Computed values

pristine Cu(111), bis(cyclopentadienyl)dimethylhafnium adsorbed on a full inhibitor layer of aniline (bound by aniline → C6H6N* + ½ H2; 5.4 per nm²), less one molecule per cell,, supercell area of 1.48 nm² by optB88-vdW//r2SCAN+rVV10 (remark: not checked against measurements) → molecular adsorption energy (negative if bound) -0.75 eV
α-cristobalite SiO2(101) with 4.9 Si-H per nm², tetrakis(ethylmethylamido)hafnium adsorbed, 1.63 nm² cell by rev-vdW-DF2//r2SCAN+rVV10 (remark: not checked against measurements) → molecular adsorption energy (negative if bound) -0.61 eV
a-HfO₂ slab with 6.7 surface OH per nm², HfCl4 adsorbed on a full inhibitor layer of phenylphosphonic acid (bound by PhPO3H2 + OH* → PC6H5O3* + H* + H2O; 3.3 per nm²), supercell area of 1.19 nm² by optB88-vdW//r2SCAN+rVV10 (remark: not checked against measurements; includes a rearrangement of the surface; it binds more strongly between the inhibitors; one patch of a glass that a learned potential made) → molecular adsorption energy (negative if bound) -1.17 eV
bare (100) face of TiN, bis(ethylcyclopentadienyl)ruthenium adsorbed on a full inhibitor layer of acetone (bound by acetone → C3H5O* + ½ H2; 3.4 per nm²), less one molecule per cell,, supercell area of 1.78 nm² by rev-vdW-DF2//r2SCAN+rVV10 (remark: not checked against measurements) → molecular adsorption energy (negative if bound) -0.99 eV
pristine Ru(0001), bis(cyclopentadienyl)dimethylhafnium adsorbed on a full inhibitor layer of acetylacetone (enol) (bound by Hacac → C5H7O2* + ½ H2; 2.5 per nm²), supercell area of 1.57 nm² by r2SCAN+rVV10 (remark: not checked against measurements) → molecular adsorption energy (negative if bound) -0.94 eV
bare TiC(100), tricarbonyl(2,3-dimethylbutadiene)ruthenium adsorbed, 1.21 nm² cell by rev-vdW-DF2//r2SCAN+rVV10 (remark: not checked against measurements) → molecular adsorption energy (negative if bound) -1.79 eV
a-Al₂O₃ slab with 7.2 surface OH per nm², MoCl5 adsorbed on a full inhibitor layer of (dimethylamino)dimethyl(3,3,3-trifluoropropyl)silane (bound by SiMe2(C2H4CF3)(NMe2) + H* → SiC5H10F3* + C2H7N; 1.8 per nm²), less one molecule per cell,, supercell area of 1.11 nm² by HSE06-D3(BJ)//r2SCAN+rVV10 (remark: not checked against measurements; one patch of a glass that a learned potential made; the slab has a lower form) → molecular adsorption energy (negative if bound) -2.26 eV
bare W(110), dimethylbis(methylcyclopentadienyl)hafnium adsorbed on a full inhibitor layer of (dimethylamino)trimethylsilane (bound by SiMe3(NMe2) → SiC5H14N* + ½ H2; 2.0 per nm²), less one molecule per cell,, 1.48 nm² cell by optB88-vdW//r2SCAN+rVV10 (remark: not checked against measurements) → molecular adsorption energy (negative if bound) -1.36 eV